Computed values

Task: estimate the DFT-r2SCAN result for interstitial H near the interface of HfO2/SiO2 on Si(001) (4.8 Å into amorphous HfO2 from interface 2, the first SiO2/HfO2 interface, bonded to 1 O at charge +1 and to 3 Hf at charge -1) (remark: one site in one model; shallow levels aren't counted).
Answer: thermodynamically stable charge state across the entire band gap of Si -1 e